r²SCAN gives Sc3As2S (No. 164) ((0001) biaxial strain, ε = +3.6%) a density of states within about 0.2 eV of the Fermi level of 0.331 states/eV per atom, an energy relative to the unstrained cell of 26.93 meV/atom and a mean in-plane stress, positive in tension of 5.847 GPa.
PBEsol predicts that intermetallic ZrNbFe2 (No. 123) has a density of states within about 0.2 eV of the Fermi level of 0.761 states/eV per atom, a mean Fermi velocity of 3.272 10⁵ m/s, a spin polarisation near the Fermi level of 59.05 %, a shear modulus (Hill average) of 58.49 GPa, a Young's modulus (Hill average) of 159.0 GPa and an elastic constant C11 of 302.1 GPa.
HSE06 predicts that PtAuAg2 (P-6m2) has a density of states within about 0.2 eV of the Fermi level of 0.286 states/eV per atom and a mean Fermi velocity of 10.90 10⁵ m/s.
MS-B86bl predicts that CaCr2As2 (P-3m1) (remark: not the ground state) has a density of states within about 0.2 eV of the Fermi level of 0.277 states/eV per atom, a spin polarisation near the Fermi level of 99.49 % and a largest spin moment on one atom of 3.792 μB.
PBEsol predicts that lanthanum titanium gallium germanide (LaTiGaGe2) (No. 119) (remark: doubtful: the average over energy may be far from the value at the Fermi level itself, and can even change the other way) has a density of states within about 0.2 eV of the Fermi level of 0.718 states/eV per atom.
r²SCAN gives Hf2TiN3 (I4/mmm) a density of states within about 0.2 eV of the Fermi level of 0.325 states/eV per atom, a Drude plasma energy (mean over directions) of 7.031 eV, a Drude plasma energy (in the basal plane) of 8.152 eV, a Drude plasma energy (along c) of 3.921 eV, a resistivity times mean free path, ρλ (mean over directions) of 8.050 10⁻¹⁶ Ω m² and a resistivity times mean free path, ρλ (in the basal plane) of 6.213 10⁻¹⁶ Ω m².
r²SCAN predicts that tantalum titanium carbide (TaTiC) (No. 59) has a density of states within about 0.2 eV of the Fermi level of 0.574 states/eV per atom, a Drude plasma energy (mean over directions) of 4.206 eV and a resistivity times mean free path, ρλ (mean over directions) of 11.48 10⁻¹⁶ Ω m².
r²SCAN gives intermetallic ZrCoNiZn (No. 216) (+1% [111] uniaxial strain, lateral dimensions fixed) a density of states within about 0.2 eV of the Fermi level of 0.822 states/eV per atom, a mean Fermi velocity of 3.073 10⁵ m/s, an energy relative to the unstrained cell of 1.132 meV/atom and a uniaxial stress, positive in tension of 2.581 GPa.
r²SCAN predicts that ordered AuTe0.5S0.5 (No. 36) (remark: doubtful: it relaxed to a cell whose proportions differ from the given one's by over 8%) has a density of states within about 0.2 eV of the Fermi level of 0.117 states/eV per atom.
HSE12s gives intermetallic In7Sn2 (No. 162) (+1.6% biaxial strain in (11-20), no Poisson relaxation) (remark: doubtful) a density of states within about 0.2 eV of the Fermi level of 0.422 states/eV per atom.
HSE06 predicts that SrPtAs (P-6m2) has a density of states within about 0.2 eV of the Fermi level of 0.391 states/eV per atom and a mean Fermi velocity of 7.454 10⁵ m/s.
WC predicts that intermetallic Ba4AuGa (No. 123) (remark: doubtful) has a density of states within about 0.2 eV of the Fermi level of 0.968 states/eV per atom.
HSE06 gives Ti6RhNi (Pm-3) a density of states within about 0.2 eV of the Fermi level of 0.859 states/eV per atom.
r²SCAN predicts that WGeSi (No. 107) has a density of states within about 0.2 eV of the Fermi level of 0.103 states/eV per atom, a Drude plasma energy (mean over directions) of 2.628 eV, a Drude plasma energy (in the basal plane) of 2.526 eV, a Drude plasma energy (along c) of 2.822 eV, a resistivity times mean free path, ρλ (mean over directions) of 51.28 10⁻¹⁶ Ω m² and a resistivity times mean free path, ρλ (in the basal plane) of 55.05 10⁻¹⁶ Ω m².
r2SCAN+rVV10 gives ZnTi2N MAX phase ((0001) biaxial strain, ε = -1%) a density of states within about 0.2 eV of the Fermi level of 0.533 states/eV per atom, an energy relative to the unstrained cell of 2.877 meV/atom and a mean in-plane stress, positive in tension of -3.236 GPa.
r²SCAN predicts that calcium copper silicide (CaCuSi3) (No. 107) (keeping the CaPtSi3 lattice) has a density of states within about 0.2 eV of the Fermi level of 0.193 states/eV per atom, a Drude plasma energy (mean over directions) of 5.658 eV, a Drude plasma energy (in the basal plane) of 6.683 eV, a Drude plasma energy (along c) of 2.590 eV, a resistivity times mean free path, ρλ (mean over directions) of 17.82 10⁻¹⁶ Ω m² and a resistivity times mean free path, ρλ (in the basal plane) of 13.32 10⁻¹⁶ Ω m².